Calculations on ScYSbAsO8 (space group I-4m2) with mBJ yield a CBM effective mass of 0.96 m_0.
Calculations on PbZnSSe (space group P-6m2) with B1WC yield a calculated band-gap energy of 0.8 eV.
With r²SCAN, we obtain for Al9CuTi2 (space group P-3m1) a V/N of 15 Å^3/atom.
With HISS, we obtain for In2Ge2Ga2Te3Se3 (space group Amm2) (remark: doubtful: the cell and its end members may not have kept one structure) an excess enthalpy over a mechanical mixture of I4mm InGeGaTe3 and I4mm InGeGaSe3 of 12.63 meV per atom.